Sr2PtTeO6 in C2/m
functional: LC-ωPBE+SOC
calculated bandgap: 8.67 eV

Cu4SnPbSe6 (copper tin lead selenide) in Cm
functional: DFT (r2SCAN)
calculated bandgap: 0.00 eV

Mg2BeHgTe4 in P-42m
functional: hybrid DFT (HSE06)
calculated bandgap: 1.75 eV

Cd2Zn3SeTe4 in R3m
functional: HISS
calculated bandgap: 1.75 eV